Simulation summary

1. clean (001) surface of C54-phase TiSi₂ compared with an amorphous SiO₂ surface bearing 4.1 OH/nm², initial uptake of RuO4 with no inhibitor, precursor pressure of 10 Pa: transition-state theory on optB88-vdW//r²SCAN+rVV10 (no better than guessing on published processes) (remark: r2SCAN+rVV10 missed its lab check on sticking probabilities; first steps on ideal surfaces, not a film's selectivity; one patch of a glass that a learned potential made; the limits are for a further step that takes 1 s or no time; the slab has a lower form; this approach missed its lab check on selectivity; uptake on TiSi2(001) may be too high) lower limit of log10 of the uptake rate on TiSi2(001) over that on SiO2 (150 °C) 10.1, lower limit of log10 of the uptake rate on TiSi2(001) over that on SiO2 (250 °C) 9.0, lower limit of log10 of the uptake rate on TiSi2(001) over that on SiO2 (350 °C) 8.2, upper limit of log10 of the uptake rate on TiSi2(001) over that on SiO2 (150 °C) 22.2, upper limit of log10 of the uptake rate on TiSi2(001) over that on SiO2 (250 °C) 21.1, upper limit of log10 of the uptake rate on TiSi2(001) over that on SiO2 (350 °C) 20.3